r²SCAN run on monoclinic Na₂CuPO₄ [Pc] finished: atomic volume = 12.5 Å3/atom
r²SCAN run on Mn7Cl12 [R-3] finished: atomic volume = 22.7 Å3/atom
r²SCAN run on YbAl2O4Cl [P4/mmm] finished: magnetization M = 0.00 μB/atom
r²SCAN run on monoclinic AgCdO₂ [C2/m] finished: enthalpy of formation = -0.70 eV per atom